Calculated properties

Ni3In2Se2 (R-3m) / PET-OMAD-S (machine-learned potential) / cell volume per atom 17 Å^3/atom
KTlO (C2/m), +0.8% uniaxial strain along [100] / LDA / calculated electronic band gap 1.0 eV